Simulation summary

With r²SCAN, we obtain for SnCd3Ag4 [Pmma] (remark: with spin-orbit coupling) an energy above competing phases of 51 meV/atom. With r²SCAN, we obtain for Y2Hf2N3 [R-3m] an energy above competing phases of 40 meV/atom, a cohesive energy of 6.72 eV/atom and a states at Fermi level of 0.32 per eV per atom.